{"compound": "Ga3InSb4", "space_group": "Pmm2", "system": "V_Sb^{0} (next to 4 Ga), 32-atom supercell, referenced to the pure elements", "method": "DFT (r2SCAN)", "remark": "doubtful: the cell's symmetry or starting geometry may have kept it from a lower structure", "E_f [eV]": 3.70}
{"compound": "TaNbSi", "system": "(110) film, about 9 Å thick ({112} on the underlying tetragonal axes), with Hf for the outermost Ta", "method": "hybrid DFT (HSE06)", "E_vac − EF [eV]": 3.63}
{"compound": "Ga2Zn6Y", "space_group": "P4/mmm", "system": "Ti_Y, 1 in every 4 substituted", "method": "r2SCAN+SOC", "remark": "doubtful: it includes the strain energy of another functional's geometry", "ΔE_sub [eV]": 2.22}
{"compound": "BaSr3Ir2O8", "space_group": "Amm2", "method": "DFT (r2SCAN)", "density of states within about 0.4 eV of the Fermi energy [states/eV per atom]": 0.442}
{"compound": "WMnN2", "space_group": "P63/mmc", "system": "V_W^{0}, calculated in a cell of 32 atoms", "method": "DFT (LDA)", "density of states within about 0.4 eV of the Fermi energy [states/eV per atom]": 0.528, "spin polarization P close to the Fermi level [%]": -11.01, "largest on-site spin moment [μ_B]": 2.123}
{"compound": "In4NAs3", "space_group": "P21", "system": "Al_In (site 2 of 4), 1 in every 16 substituted", "method": "DFT (r2SCAN)", "ΔE_sub [eV]": -0.65}
{"compound": "Zr6CO2", "space_group": "P-31m", "method": "DFT (r2SCAN)", "density of states within about 0.2 eV of the Fermi energy [states/eV per atom]": 0.780}
{"compound": "AlInN2", "space_group": "Pmm2", "system": "Si_In (site 1 of 2), 1 in every 12 substituted", "method": "PET-OMat-S (machine-learned potential)", "ΔE_sub [eV]": -2.78}
{"compound": "Nb4TaCN4 (110) surface", "space_group": "I4mm", "system": "6.6 Å thick layer", "method": "HSEsol", "density of states within about 0.2 eV of the Fermi energy [states/eV per atom]": 0.360}
{"compound": "GaZnCa6 (100) surface", "space_group": "I4/mmm", "system": "13.1 Å thick layer", "method": "DFT-PBEsol", "E_surf [J m⁻²]": 0.62}
{"compound": "CeFe4As12", "space_group": "Im-3", "system": "neutral N interstitial, 34-atom cell", "method": "optPBE-vdW", "calculated E_LUMO − E_HOMO [eV]": 0.000}
{"compound": "Ir3Mo2B5", "space_group": "Imm2", "method": "MS1", "density of states within about 0.4 eV of the Fermi energy [states/eV per atom]": 0.337}
{"compound": "Zn4Mg2S5Te", "space_group": "Cm", "method": "DFT (LDA)", "remark": "doubtful: it includes the strain energy of another functional's geometry", "formation enthalpy [eV atom⁻¹]": -0.93}
{"compound": "B2PN", "space_group": "Amm2", "method": "M06-SX", "calculated energy gap [eV]": 1.10}
{"compound": "Ti3VWC5", "space_group": "R3m", "system": "B substituting for C (site 4 of 5), 1 in 20", "method": "hybrid DFT (HSE06)", "ΔE_sub [eV]": -0.61}
{"compound": "Zn4CdSe4Te", "space_group": "Cm", "system": "Li_i^{0}, 30-atom supercell, referenced to the pure elements", "method": "DFT (r2SCAN)", "E_f [eV]": 0.22}